First-principles data

SevenNet-l3i5 (machine-learned potential) run on UOTe (uranium oxytelluride) (P4/nmm), neutral vacancy on the Te sublattice, 24 atoms per supercell, pure elements as reference finished: formation energy E_f = 1.36 eV